GGA-PBEsol gives Al5InAs3P3 (P3m1) (-1.5% uniaxial strain along [11-20]) an electron effective mass m* of 0.33 m_e.